At the HSE06+D3(BJ) level, Zr₃S₃Se₂Te (P3m1) (-2.4% biaxial strain in the (0001) plane) shows a density of states within about 0.2 eV of the Fermi level of 0.151 states/eV per atom, an energy relative to the unstrained cell of 10.48 meV/atom and a mean in-plane stress, positive in tension of -3.327 GPa. According to rev-vdW-DF2, Ba₂PdAuP₂ (P6̄m2) (at 2 GPa) (remark: doubtful: the average over energy may be far from the value at the Fermi level itself, and can even change the other way) has a density of states within about 0.2 eV of the Fermi level of 0.219 states/eV per atom. According to HSEsol, BaCa₄Cd (P4/mmm) (+3% biaxial strain in the (001) plane) has a density of states within about 0.2 eV of the Fermi level of 0.872 states/eV per atom. According to TM, PtPdCu₂ (Fm3̄m) has a density of states within about 0.2 eV of the Fermi level of 1.225 states/eV per atom and a mean Fermi velocity of 2.287 10⁵ m/s. At the HSEsol+SOC level, Sn4CGe3 (P-4m2) shows a density of states within about 0.2 eV of the Fermi level of 0.048 states/eV per atom. At the r²SCAN level, Ga₃AsSb₂ (P3̄m1) (on the lattice of In3AsSb2) shows a density of states within about 0.2 eV of the Fermi level of 0.580 states/eV per atom. According to r²SCAN, NbRh₂Hg (I4/mmm) (+2% biaxial strain in the (001) plane, other dimensions held) has a density of states within about 0.2 eV of the Fermi level of 0.424 states/eV per atom, a mean Fermi velocity of 5.426 10⁵ m/s, an energy relative to the unstrained cell of 16.91 meV/atom and a mean in-plane stress, positive in tension of 8.086 GPa. At the BLYP level, Ti₄AuC₂S (P6̄m2) (on the lattice of V4AuC2S) shows a density of states within about 0.2 eV of the Fermi level of 0.633 states/eV per atom.